DFT results

According to r²SCAN+rVV10, an MFM capacitor at 0 V (ferroelectric: tetragonal P4mm BaTiO₃ (001), both electrodes: Pt (001)) (17 cation layers with TiO₂ termination, fcc Pt coherently strained to the film in-plane, ideal abrupt interfaces, single domain, full Hf substitution of the outermost cation plane at the top interface, polarization pointing to the top interface, plane 1 at the bottom interface) (remark: not checked against measurements) has an out-of-plane component of the cation–anion relative polar displacement for cation layer 7 of 0.15 Å, an out-of-plane component of the cation–anion relative polar displacement for cation layer 8 of 0.13 Å, an out-of-plane component of the cation–anion relative polar displacement for cation layer 9 of 0.15 Å, an out-of-plane component of the cation–anion relative polar displacement for cation layer 10 of 0.13 Å, an out-of-plane component of the cation–anion relative polar displacement for cation layer 11 of 0.15 Å and an out-of-plane component of the cation–anion relative polar displacement for cation layer 12 of 0.13 Å.
At the r²SCAN+rVV10 level, a shorted capacitor of wurtzite Al0.67Sc0.33N (0001) on Pt(111) and under Ti(0001) (8 cation planes thick, ordered alloy with zigzag chains of the rarer cation, fcc Pt and hcp Ti strained to fit the film, single domain, polarized away from the top interface, planes counted from the interface that the polarization points away from) (remark: not checked against measurements; an electrode reconstructed; an interface reacted) shows an out-of-plane component of the cation–anion relative polar displacement for cation layer 7 of 0.54 Å and an out-of-plane component of the cation–anion relative polar displacement for cation layer 8 of 0.59 Å.
At the r²SCAN+rVV10 level, a short-circuited TiN(111)/Al₀.₆₇Sc₀.₃₃N(0001)/TiN(111) capacitor with a wurtzite film and Ti-terminated electrodes (8 cation planes thick, ordered alloy with zigzag chains of the rarer cation, rock-salt TiN strained to fit the film, abrupt single-domain model, polarized from bottom to top, with one added H atom in the layer of cation plane 5 from the bottom, one per 55 Å², neutral cell, planes counted from the interface that the polarization points away from) (remark: not checked against measurements; the electrode is strained by up to 5.6%) shows an out-of-plane component of the cation–anion relative polar displacement for cation layer 7 of 0.58 Å and an out-of-plane component of the cation–anion relative polar displacement for cation layer 8 of 0.61 Å.
At the r²SCAN+rVV10 level, a w-Al₀.₆₇Sc₀.₃₃N(0001) capacitor (Mo(110) electrodes, shorted, V = 0) (8 cation planes thick, ordered alloy with zigzag chains of the rarer cation, bcc Mo strained to fit the film, abrupt single-domain model, with Ru in place of the metal of the electrode's first plane at its top interface, polarized toward the top interface, planes counted from the interface that the polarization points away from) (remark: not checked against measurements; an electrode reconstructed) shows an out-of-plane component of the cation–anion relative polar displacement for cation layer 7 of 0.51 Å and an out-of-plane component of the cation–anion relative polar displacement for cation layer 8 of 0.54 Å.
According to r²SCAN+rVV10, a shorted capacitor of tetragonal (P4mm) KNbO3 (001) between Ag(001) electrodes (17 cation planes thick, ending in NbO2, fcc Ag strained to fit the film, started as one domain, polarity named as it started, planes counted from the interface that the polarization points away from) (remark: not checked against measurements; the film split into two opposed domains, so its polarization and field are only means) has an out-of-plane component of the cation–anion relative polar displacement for cation layer 7 of 0.12 Å, an out-of-plane component of the cation–anion relative polar displacement for cation layer 8 of 0.06 Å, an out-of-plane component of the cation–anion relative polar displacement for cation layer 9 of 0.05 Å, an out-of-plane component of the cation–anion relative polar displacement for cation layer 10 of 0.01 Å, an out-of-plane component of the cation–anion relative polar displacement for cation layer 11 of -0.04 Å and an out-of-plane component of the cation–anion relative polar displacement for cation layer 12 of -0.05 Å.
According to r²SCAN+rVV10, an MFM capacitor at 0 V (ferroelectric: tetragonal P4mm PbZr₀.₅Ti₀.₅O₃ (001), both electrodes: Ir (001)) (17 cation planes thick, ending in PbO, ordered alloy, fcc Ir strained to fit the film, abrupt single-domain model, planes counted from the interface that the polarization points away from) (remark: not checked against measurements) has an out-of-plane component of the cation–anion relative polar displacement for cation layer 7 of 0.49 Å, an out-of-plane component of the cation–anion relative polar displacement for cation layer 8 of 0.37 Å, an out-of-plane component of the cation–anion relative polar displacement for cation layer 9 of 0.49 Å, an out-of-plane component of the cation–anion relative polar displacement for cation layer 10 of 0.37 Å, an out-of-plane component of the cation–anion relative polar displacement for cation layer 11 of 0.49 Å and an out-of-plane component of the cation–anion relative polar displacement for cation layer 12 of 0.37 Å.
According to r²SCAN+rVV10, t-PbTiO₃(001) (space group P4mm) between Co-terminated CoAl(001) electrodes in short circuit (16 cation planes thick, ending in TiO2 below and PbO above, CsCl-type CoAl strained to fit the film, abrupt single-domain model, polarized away from the top interface, planes counted from the interface that the polarization points away from) (remark: not checked against measurements) has an out-of-plane component of the cation–anion relative polar displacement for cation layer 7 of 0.37 Å, an out-of-plane component of the cation–anion relative polar displacement for cation layer 8 of 0.29 Å, an out-of-plane component of the cation–anion relative polar displacement for cation layer 9 of 0.37 Å, an out-of-plane component of the cation–anion relative polar displacement for cation layer 10 of 0.29 Å, an out-of-plane component of the cation–anion relative polar displacement for cation layer 11 of 0.37 Å and an out-of-plane component of the cation–anion relative polar displacement for cation layer 12 of 0.28 Å.